According to RPA@r2SCAN, 1T-HfS2 [P-3m1] has a ΔE_f of -1.83 eV atom⁻¹.